Calculated properties

DFT (r2SCAN) run on F6RhRu (P312) finished: largest spin moment within a sphere = 0.65 μB
r2SCAN+rVV10 run on As3LaS6 (P21/m) finished: field gradient Vzz (La) = -5.59 ×10²¹ V/m², field gradient's asymmetry (La) = 0.99, quadrupole coupling size (La) = 27.8 MHz, highest NQR line (La) = 5.33 MHz
DFT (r2SCAN) run on FeGeP6 (C2/m) finished: elastic constant (C11) = 259 GPa, elastic constant (C12) = 50.5 GPa, elastic constant (C13) = 53.4 GPa, elastic constant (C22) = 250 GPa, elastic constant (C23) = 49.0 GPa, elastic constant (C33) = 237 GPa
DFT (r2SCAN) run on CoGaMg2Sr (P4/mmm) finished: absorption of a small sphere in water (400 to 700 nm) = 15 μm²/μm³, absorption of a small sphere in water (700 to 1350 nm) = 4.7 μm²/μm³
r2SCAN+rVV10 run on InPo (R3m) finished: permittivity at 633 nm (ε1) = 17, permittivity at 633 nm (ε2) = 3.7
DFT (r2SCAN) run on alpha-LiO12P3Zr2 finished: electron density of states mass = 4.6 m_e, effective density of conduction states at 300 K = 2.5e+20 per cm³, distance to the next conduction band = 0.06 eV, hole mass = 2.3 m_e, hole density of states mass = 2.8 m_e, effective density of valence states at 300 K = 1.2e+20 per cm³
DFT (r2SCAN) run on AgCu2MnSe4 (I-42m) finished: magnetic moment = 0.26 μB/atom
DFT (r2SCAN) run on COZr2 (R-3m) finished: field gradient Vzz (Zr) = 2.59 ×10²¹ V/m², field gradient's asymmetry (Zr) = 0.00, quadrupole coupling size (Zr) = 11.0 MHz, highest NQR line (Zr) = 3.31 MHz, field gradient Vzz (C) = 0.49 ×10²¹ V/m², field gradient's asymmetry (C) = 0.00
r2SCAN+rVV10 shifted to the HSE06 gap run on TlRe3Se4Cl2 (P-1) finished: refractive index at long wavelengths = 2.97, electronic permittivity = 8.82, refractive index at 589 nm = 3.33, birefringence at long wavelengths = 0.197, birefringence at 589 nm = 0.347, onset of direct absorption at 1 per μm = 2.39 eV
DFT (r2SCAN) run on CaGe3Ru (P63/mmc) finished: bulk modulus = 106 GPa
DFT (r2SCAN) run on AlIn6Mg12 (R-3) finished: states at the Fermi level = 0.37 per eV per atom
DFT (r2SCAN) run on arsenopyrite-type RhP2 (P21/c) finished: hole mass (at 29° from a) = 0.31 m_e, hole mass (along b) = 0.33 m_e, hole mass (at 29° from the normal to the ab plane) = 0.57 m_e